DFT results

At the r2SCAN+rVV10 level, the reaction SnCl2(g) → SnCl2* (addition to dangling bonds; the Sn atom bridges the two sites) at the two atoms of one dimer (bare Ge and bare Ge) on Cl-terminated Ge(001)-(2×1) except at the reaction site (surface supercell of 2.56 nm²) shows a change in the product's energy relative to the separated reactants on including ZPE of 0.04 eV.

At the HSE06 on r2SCAN geometries level, a Zn atom (bonded to 4 O; 2.59 Å from the defect) at interstitial H (charge +1; as a hydroxyl; nearest metals Ga at 2.4 Å, Ga at 2.5 Å, Zn at 2.6 Å, Zn at 2.7 Å and Ga at 2.9 Å) in amorphous 1:3:6 indium-gallium-zinc oxide (remark: such values missed their lab check; a learned potential made the glass) shows a ⁶⁷Zn quadrupole coupling C_Q (eQV_zz/h) of -15.9 MHz.

According to ωB97M-V/C-PCM//B3LYP-D4, the aqueous cleavage of the Sc-O bond of Sc(OH)2(H2O)-OSi(OH)3 (a cluster model of a silicate of Sc) by HF2⁻ (3 further explicit waters, etchant at 1 mol/L, a path on which the metal first binds the new group) (remark: this method missed its lab check; includes the metal's uptake of water; the metal may hold too few waters; forms with a further bridge, which can be much lower, were left out) has a Gibbs free energy of the reactant complex relative to the separated reactants at 25 °C of -75.9 kJ/mol, a ΔG‡(TS1) vs. separated reactants (Sc–F formation, 25 °C) of -52.7 kJ/mol, a Gibbs free energy at 25 °C of intermediate Int1 (after the metal binds a new ligand other than water, before bond cleavage) referenced to the infinitely separated reactants of -109.9 kJ/mol, a ΔG of TS2 vs. separated reactants (Sc–F formation, 25 °C) of -73.4 kJ/mol, a G(INT2) − G(separated reactants) at 25 °C (bond intact, new non-aqua ligand on the metal) of -131.8 kJ/mol and a TS3 Gibbs energy vs. free reactants (2 H transfers, 25 °C) of -106.9 kJ/mol.

According to r2SCAN+rVV10 with HSE06 band edges, Ag_Al in AlSb (aluminum antimonide) (under the most favourable growth conditions for the dopant, Δμ_Ag = 0 eV and Δμ_Al = -0.48 eV relative to the elemental phases) (remark: not checked against measurements) has a defect formation energy at the valence band maximum (q = 0) of 1.88 eV, a defect formation energy at the valence band maximum (q = -1) of 2.40 eV, a defect formation energy at the valence band maximum (q = -2) of 3.08 eV and a formation energy ΔEf with the Fermi level at the center of the bandgap of 1.32 eV.

According to LAK on r2SCAN geometries, a Zn atom (neighbours O at 1.90 and 1.93 Å; nearest metal Zn at 2.59 Å; 2.83 Å from the defect) at an O vacancy holding one H (charge 0; as H on metal; the missing O was bonded to 1 Ga and 3 Zn; nearest metals Ga at 2.0 Å, Zn at 2.0 Å, Zn at 2.5 Å, Zn at 2.5 Å and Zn at 2.8 Å) in amorphous oxide of Ga and Zn in the atomic ratio 1:2 (remark: a learned potential made the glass; this form is never the stable one in HSE06) has a s-orbital spin population in the atom's PAW sphere of 0.080 electrons, a p spin population ρp inside the atom's PAW sphere of 0.060 electrons and a local d spin magnetization in the PAW sphere of 0.006 electrons.

At the LAK on r2SCAN geometries level, an O atom (bonded to 2 In and 1 Zn; 3.12 Å from the defect) at an O vacancy (charge 0; the missing O was bonded to 2 In and 2 Zn; nearest metals Zn at 1.8 Å, In at 1.9 Å, Zn at 2.1 Å, In at 2.4 Å and Ga at 3.4 Å) in amorphous 4:2:3 indium-gallium-zinc oxide (remark: such values missed their lab check; a learned potential made the glass) shows a ¹⁷O quadrupole coupling constant (C_Q) of -2.78 MHz.

According to LAK on r2SCAN geometries, an O atom (bonded to 2 In and 2 Zn; 3.39 Å from the defect) at an O vacancy holding one H (charge -1; as H on metal; the missing O was bonded to 2 In, 1 Ga and 1 Zn; nearest metals In at 2.0 Å, In at 2.2 Å, Zn at 2.5 Å, Ga at 3.0 Å and Zn at 3.1 Å) in amorphous 2:1:3 indium-gallium-zinc oxide (remark: such values missed their lab check; a learned potential made the glass; metals trap two of the electrons, and in HSE06 such forms are almost never as stable as charge +1) has a ¹⁷O quadrupole coupling constant (C_Q) of -2.15 MHz.

At the HSE06 level, Vac_In-N_O in bixbyite indium(III) oxide (charge 0, spin 1, on the In site with 6 O at a mean 2.19 Å, about C1 symmetry, nucleus: In with 5 O at 2.13 to 2.17 Å and 1 N at 2.50 Å, 2.5 Å from the atom with the most spin) (remark: the isotropic part lacks core polarization) shows a principal ¹¹⁵In hyperfine coupling constant of smallest magnitude of 61.5 MHz, a principal ¹¹⁵In hyperfine coupling constant of intermediate magnitude of 62.9 MHz and a largest-magnitude principal component of the indium-115 hyperfine interaction of 91.3 MHz.

According to GGA-PBEsol, wurtzite GaN with Be on 8.33% of the cation sites and Sn on 8.33% of the cation sites (stress-free, one quasi-random Ga40Be4Sn4N48 cell, lowest unconstrained path found for polarization reversal in 48 formula units) (remark: not checked against measurements) has a switching barrier Eb of 106.2 meV per formula unit.

At the HSE06 level, H_i-Al_Zr in HfZrO4 (HZO) [Pc, monoclinic] (spin-polarized, total moment 1 μB at charge state -1 and 0 μB at charge state -2, not the lowest-energy structure but a metastable one at charge state -1) (remark: one charge is never the lowest (negative U); the host also self-traps holes; such barriers missed their lab check, and real ones can be far lower) shows an Eb,p (classical, CC diagram, q = -2 before capture) of 0.12 eV and a ΔEb for h⁺ capture (Marcus), initial charge state -2 of 0.01 eV.

At the RPBE at r2SCAN's lattice level, H_i-F_O in alpha-quartz germania [P3121, trigonal] (charge 0, C1 symmetry, local vibrational mode: the 2nd highest of 3, mainly a stretch of Ge-F, in a phonon gap) (remark: its lab check passed, but had no case like this) shows a harmonic wavenumber ν̃ of 634 cm^-1.

According to r2SCAN with half a core hole, an O atom (neighbours In at 2.06 Å (which has 4 O), In at 2.21 Å (6 O), In at 2.24 Å (5 O), In at 2.25 Å (6 O); 2.52 Å from the defect) at an O vacancy (charge +2; the missing O was bonded to 3 In and 1 Zn; nearest metals Zn at 2.2 Å, In at 2.4 Å, In at 2.5 Å, In at 2.6 Å and In at 3.0 Å) in amorphous In-Ga-Zn oxide (In:Ga:Zn = 5:1:3) (1 eV broadening, energy scale calibrated to ZnO's measured peak) (remark: such values missed their lab check; a learned potential made the glass) has an O K-edge absorption onset at a cross section of 0.25 Mb of 531.17 eV, an O K-edge XAS centroid (528–548 eV) of 538.52 eV, an O K-edge XANES peak energy (peak 1 of 4) of 533.3 eV, an E_peak (O K-edge XAS, 2nd of 4 peaks) of 537.5 eV, an oxygen K-edge NEXAFS peak position (3rd peak out of 4) of 540.2 eV and an E_peak (O K-edge XAS, peak 4 of 4) of 546.2 eV.

According to PBEsol on r2SCAN+rVV10 geometries, a short-circuited CoAl(110)/wurtzite Ga0.67Sc0.33N(0001)/CoAl(110) capacitor (single-domain ordered alloy film of 8 cation planes, less abundant cation in zigzag chains, atomically sharp contacts to CsCl-type CoAl strained to the film) (remark: the same calculation in HSE06 missed its lab check; the electrode is strained by up to 6.6%) has an n-type Schottky barrier with polarisation pointing away from the interface of 0.99 eV, an electron SBH at the interface on the head side of the polarization vector of 1.68 eV, a p-type SBH (polarization away from the interface) of 2.07 eV and a hole barrier Φh at the interface with positive bound polarization charge of 1.38 eV.

According to r²SCAN, germanium diffusing by the vacancy mechanism in TiB2 (titanium diboride) [P6/mmm, hexagonal] (occupying the Ti lattice site, associated with a missing Ti atom) (remark: this method missed its lab check; may not be converged with the cell's size) has an Ea for diffusion at constant cv of 3.99 eV.

At the DD-RSH-CAM level, Au_Ge in Ge4SeS3 [P-1, triclinic] (ordered alloy, 2i site coordinated by 2 S and 1 Se, mean distance 2.48 Å) (remark: this method missed its lab check) shows a lower end of the stable charge-state range of -3 e.

According to RPBE//rev-vdW-DF2, SiHOCH(CH3)2* → SiOCH(CH3)2* + H* on Si/Ti-terminated Ti5Si3(0001) (remark: not checked against measurements; the program warned about an electronic state) has a reaction energy with each species adsorbed separately of -0.52 eV.

According to harmonic transition-state theory on optB88-vdW//rev-vdW-DF2, the reaction Ti(CH3)2Cp2* → Ti(CH2)(CH3)Cp2* + H* on Si-terminated C54-TiSi2(111) precovered with 5.5 I per nm² (A = 1.82 nm²) (remark: the same calculation in rev-vdW-DF2 missed its lab check on clean surfaces' barriers; the surface itself rearranges; the layer rearranges into a higher form than its reference, and a lower one may exist; may be too fast, as any rise to the separated fragments isn't counted) has a log10 k_fwd (s⁻¹) at 200 °C of -3.0, a log10 k_fwd (s⁻¹) at 300 °C of -0.4 and a log10 k_fwd (s⁻¹) at 400 °C of 1.4.

At the r2SCAN+rVV10 level, the reaction AsH3(g) + Cl* → AsH2* + HCl(g) (exchange with a surface group; the two bonds swap partners) at a surface Sn atom next to Ge on Cl-covered Ge(001)-2×1 (surface supercell of 2.56 nm²) shows a new As-Sn bond length in the product of 2.61 angstrom.

At the r2SCAN+rVV10 level, Ca-Ti co-doped wurtzite GaN with 16.7% Ca and 16.7% Ti on the cation sites ((0001) film, +2% biaxial strain, one Ga32Ca8Ti8N48 SQS) shows a Bader charge of Ti (average) of 2.02 e.

According to rev-vdW-DF2, a single Sn adatom on uncoated ZrN(100) (remark: the same calculation in r2SCAN+rVV10 missed its lab check on barriers; the program warned about an electronic state) has a lowest hopping diffusion barrier of 1.229 eV.

According to rev-vdW-DF2, Mo(111) with subsurface interstitial N (weakest-bound N at 9.7 atoms/nm² (5/cell), most stable subsurface site at depth ≤ 2.15 Å, others still adsorbed) (remark: the layer reconstructs the surface, and other reconstructions may be lower; metastable, as a structure with one of the layer's atoms under the surface lies lower) has a vibrational wavenumber of N in the frozen host (lowest of its three modes) of 434 cm^-1, a middle of the three vibrational frequencies of N (host atoms fixed) of 452 cm^-1 and a highest of the three N normal-mode frequencies in a rigid host of 662 cm^-1.

According to harmonic transition-state theory on rev-vdW-DF2, the reaction AlH(N(CH3)2)* → Al(N(CH3)2)* + H* on Al/Cu-terminated η2-CuAl(001) (axes b < c < a) (remark: this method missed its lab check on barriers) has a log10 k_fwd (s⁻¹) at 200 °C of 5.2, a log10 k_fwd (s⁻¹) at 300 °C of 6.6, a log10 k_fwd (s⁻¹) at 400 °C of 7.6 and a log10(k_rev/s⁻¹) at 300 °C, per site at unit coverages of 8.8.

According to r²SCAN, interstitial O near the interface of Al2O3 on cation-terminated In0.5Ga0.5As(001) (3.0 Å into the In0.5Ga0.5As from interface 2, the lower cation-terminated (001) face of In0.5Ga0.5As against Al2O3, bonded to 1 As + 1 Ga at charge 0, bonded to 2 Al + 1 Ga at charge -2) (remark: one site in one model; shallow levels aren't counted) has a charge state stable throughout the band gap of In0.5Ga0.5As of 0.00 e.

At the DD-r2SCAN level, H_i-Si_N in β-silicon nitride (3-coordinate N site, mean N–Si bond length 1.74 Å, spin-only moments 1 μB (charge -1) and 0 μB (charge -2), charge -2 in a higher-lying local minimum) (remark: one charge is never the lowest (negative U); the pair isn't bound at some charges) shows a double acceptor level (-1/-2) above Ev of 5.16 eV and a double acceptor level (-1/-2) below Ec of 1.79 eV.